Computed values

crystal & space group & system & method & remark & result \\
\hline
Ti2TaC & P63/mmc & - & HSE06 & doubtful: the cell is unstable against strain in DFT & C44 31.58 GPa; Poisson's ratio (Hill) 0.347; longitudinal sound velocity vl (polycrystalline) 5.622 km s⁻¹; polycrystalline transverse sound velocity 2.718 km s⁻¹; θD from the mean sound velocity 375.7 K \\
FeSi & Pm-3m & +1.5% biaxial strain in the (111) plane & PBEsol & doubtful: the k-mesh, or the interpolation on it, may be too coarse & N(E) within ~0.2 eV of EF 0.324 states/eV per atom; mean carrier speed at the Fermi energy 1.570 10⁵ m/s \\
Ba2LuWO6 & I4/mmm & - & r²SCAN & - & mean atomic volume 14.5 Å³ per atom \\
CFN & I4mm & at 2 GPa & LDA & - & calculated lowest direct band-gap energy E_dir 6.145 eV \\
Mn2N (dimanganese nitride) & Pnnm & - & optB86b-vdW+SOC & - & magnetic moment per atom 1.37 μB/atom \\
Cs2LiCrH6 & P-3m1 & spins alternating (0001) planes & revTPSS & - & highest spin magnetic moment among all atomic sites 2.930 μB \\
ZnMnO2F2 & Cmmm & - & rVV10 & - & mean atomic volume 11.4 Å³ per atom \\
Ca2LaTaO6 & R-3 & - & SevenNet-l3i5 (machine-learned potential) & - & lowest zone-centre optic mode frequency (negative when imaginary) 110.2 cm⁻¹ \\